Formula	Space group	System	experimental value	Functional	Result
KTlFe2O4	R-3	temperature: 800	-	PET-OMat	mean α_L (300–800 K) from uMLIP molecular dynamics 32.3 ×10⁻⁶ K⁻¹
SrCa2Zr2O7	Cmc21	compare: mixture	-	RPBE	volume V from the Hammer–Hansen–Nørskov functional (RPBE) 14.57 Å3/atom; RPBE formation energy -3.046 eV/atom
rhombohedral K4RbCsP2	No. 166	-	-	r²SCAN+rVV10	ρ_calc 2.85 g/cm³; atomisation energy per atom 1.90 eV/atom
orthorhombic GaNi2Lu2	No. 71	-	-	DFT (r2SCAN)	shear modulus μ 44 GPa; Young's modulus 118 GPa
hexagonal RuFeRa2O6	No. 187	-	-	r²SCAN+U	calculated min. direct gap 1.33 eV
tetragonal Ni2Co2LaB4	No. 77	-	-	DFT-PBE	net magnetic moment μ 0.00 Bohr magnetons per atom
HfTi2Nb6P	Cmcm	-	-	DFT (r2SCAN)	formation enthalpy -0.34 eV/atom
TlLu2SCl5	P-1	-	-	DFT-PBE	ρ_calc 4.72 g/cm³; decomposition energy ΔE_d (compound minus competing phases) 9 meV per atom; atomisation energy per atom 4.25 eV/atom
CaSO4	Cmcm	no spin	CaSO4 (anhydrite, Cmcm): formation enthalpy -342.4 kcal/mol, or -2.475 eV/atom (298 K)	DFT-PBE	formation enthalpy -2.18 eV/atom
monoclinic Sc2AuF8	No. 12	-	-	r²SCAN+rVV10	K_0 44 GPa
trigonal BiTeI (bismuth telluroiodide)	No. 156	-	-	rev-vdW-DF2	net magnetic moment μ 0.00 Bohr magnetons per atom
Zr2V4N3	P-421m	-	-	DFT-PBE	shear modulus μ 110 GPa; Young's modulus 284 GPa
Li4BaSr	P63mc	-	-	DFT (r2SCAN)	net magnetic moment μ 0.00 Bohr magnetons per atom
perovskite VNaF3	-	-	-	DFT (r2SCAN)	net magnetic moment μ 0.00 Bohr magnetons per atom
triclinic YO2H2F	No. 2	-	-	r²SCAN+rVV10	formation enthalpy -2.66 eV/atom
hexagonal CrNbGe	No. 189	-	-	DFT (r2SCAN)	maximum on-site magnetic moment 2.68 μ_B; magnetisation μ_0M 0.59 T; magnitude of the spin polarisation P at the Fermi energy 69 %; energy of the lowest non-ferromagnetic order relative to the ferromagnetic state 93.8 meV per magnetic atom
cubic BeCO3 (beryllium carbonate)	No. 198	-	-	DFT (r2SCAN)	ρ_calc 1.48 g/cm³; decomposition energy ΔE_d (compound minus competing phases) 146 meV per atom; atomisation energy per atom 5.90 eV/atom
tetragonal Tl3Rh2	No. 140	-	-	DFT (r2SCAN)	shear modulus μ 26 GPa; Young's modulus 72 GPa
trigonal ZrPb3S2	No. 164	-	-	DFT (r2SCAN)	formation enthalpy -0.88 eV/atom
rhombohedral CsPbBr3 (cesium lead bromide)	No. 166	-	CsPbBr3 (orthorhombic, Pnma): density 4.86 g/cm³	HSEsol	calculated min. direct gap 4.35 eV; ρ_calc 4.68 g/cm³; decomposition energy ΔE_d (compound minus competing phases) 54 meV per atom
defect chalcopyrite zinc aluminum selenide	-	-	-	HSEsol	formation enthalpy -0.98 eV/atom
orthorhombic YAlO3 (yttrium orthoaluminate)	No. 62	-	-	diffusion Monte Carlo on cohesion (with LDA's fixed nodes, against r²SCAN)	ΔE_coh (DMC − DFT) 0.06 eV/atom
cubic RbB6H	No. 221	-	-	DFT (r2SCAN)	calculated electronic band gap 0.82 eV
monoclinic ThCrI4Br2	No. 15	-	-	r²SCAN+U	formation enthalpy -1.26 eV/atom
tetragonal CoMn3As2	No. 129	-	-	DFT (r2SCAN)	maximum on-site magnetic moment 3.88 μ_B; magnetisation μ_0M 0.55 T; magnitude of the spin polarisation P at the Fermi energy 25 %; energy of the lowest non-ferromagnetic order relative to the ferromagnetic state -88 meV per magnetic atom
monoclinic NiRb2Br6	No. 10	-	-	r²SCAN+rVV10	maximum on-site magnetic moment 1.46 μ_B; magnetisation μ_0M 0.00 T; energy of the lowest non-ferromagnetic order relative to the ferromagnetic state -184 meV per magnetic atom
rhombohedral AlPd2NaO6	No. 146	-	-	r²SCAN+rVV10	average volume per atom 10.3 Å3/atom
orthorhombic K2HfF6 (potassium hexafluorohafnate)	No. 66	-	K2HfF6 (C2/c): density 4.76 g/cm³	DFT (r2SCAN)	ρ_calc 4.49 g/cm³; decomposition energy ΔE_d (compound minus competing phases) 25 meV per atom; atomisation energy per atom 5.17 eV/atom
rhombohedral SrKCl3	No. 148	-	-	DFT (r2SCAN)	high-frequency dielectric constant ε_∞ (r2SCAN) 2.34
AgLuTe2	R-3m	-	-	r²SCAN+rVV10	average volume per atom 27.9 Å3/atom
monoclinic ReBaO3N	No. 14	-	-	hybrid DFT (HSE06)	calculated electronic band gap 5.02 eV
rhombohedral ZnAu4Pr	No. 160	-	-	DFT (r2SCAN)	average volume per atom 19.4 Å3/atom